Q: What does DFT-r2SCAN give for AgZn4Ga3 (C2/m)?
A: The EFG tensor eigenvalue V<sub>zz</sub> for Ag is -6.00 ×10²¹ V/m² and the EFG asymmetry (Ag) is 0.52.

Q: What does DFT-r2SCAN give for Cs<sub>2</sub>NaAsF<sub>6</sub> (Fm-3m, no. 225)?
A: The EFG tensor eigenvalue V<sub>zz</sub> for Cs is 0.00 ×10²¹ V/m², the EFG tensor eigenvalue V<sub>zz</sub> for Na is 0.00 ×10²¹ V/m², the EFG tensor eigenvalue V<sub>zz</sub> for As is 0.00 ×10²¹ V/m², the EFG tensor eigenvalue V<sub>zz</sub> for F is 8.27 ×10²¹ V/m² and the EFG asymmetry (F) is 0.00.

Task: estimate the DFT-r2SCAN result for Ba4Au3S (Pm).
Answer: EFG tensor eigenvalue V<sub>zz</sub> for S -0.45 ×10²¹ V/m², EFG asymmetry (S) 0.93, S NQCC (absolute value) 0.750 MHz and maximum sulfur nuclear quadrupole resonance (NQR) frequency 0.426 MHz

Task: estimate the r2SCAN+rVV10 result for TlSe-type In<sub>0.5</sub>Ga<sub>0.5</sub>Te.
Answer: EFG tensor eigenvalue V<sub>zz</sub> for In -0.31 ×10²¹ V/m², EFG asymmetry (In) 0.00, In NQCC (absolute value) 5.75 MHz, maximum indium nuclear quadrupole resonance (NQR) frequency 0.958 MHz, EFG tensor eigenvalue V<sub>zz</sub> for Ga -0.20 ×10²¹ V/m² and EFG asymmetry (Ga) 0.00